{"compound": "Si", "space_group": "Fd-3m", "system": "ordered alloy with As on 1 of 16 Si sites, neutral Si15As cell of symmetry F-43m, in shear on (111) along [11-2], other stresses relaxed", "method": "r²SCAN", "relative change in shear-plane spacing at 38.5% shear strain [%]": -0.9, "relative change in shear-plane spacing at 42% shear strain [%]": -1.5, "relative change in shear-plane spacing at 45.5% shear strain [%]": -2.1, "relative change in shear-plane spacing at 49% shear strain [%]": -3.0}
{"compound": "AlN (aluminum nitride)", "space_group": "P63mc, no. 186", "system": "ordered alloy with P on 1 of 8 N sites, wurtzite, charge-neutral Al8N7P supercell, space group P3m1, (10-10)[-12-10] shear, other stress components relaxed", "method": "r²SCAN", "relative change in shear-plane spacing at 1.4% shear strain [%]": 0.0, "relative change in shear-plane spacing at 3.5% shear strain [%]": 0.1, "relative change in shear-plane spacing at 7% shear strain [%]": 0.4, "relative change in shear-plane spacing at 10.5% shear strain [%]": 0.9, "relative change in shear-plane spacing at 14% shear strain [%]": 1.5, "relative change in shear-plane spacing at 17.5% shear strain [%]": 2.2}